We ran r²SCAN with half a core hole on an O atom (neighbours Ga at 1.84 Å (which has 4 O), In at 2.09 Å (5 O), In at 2.10 Å (4 O)) in amorphous InGaZnO4 of low density (5.53 g/cm³) (defect-free, quenched sample 3, 1 eV broadening, energy scale calibrated to ZnO's measured peak) (remark: such values missed their lab check; a learned potential made the glass) and found that its photon energy at which the O K-edge absorption cross section first reaches 0.25 Mb is 532.10 eV, its E<sub>centroid</sub> (O K-edge XAS, 528–548 eV) is 538.53 eV and its E<sub>peak</sub> of the O K-edge absorption (single peak) is 536.9 eV.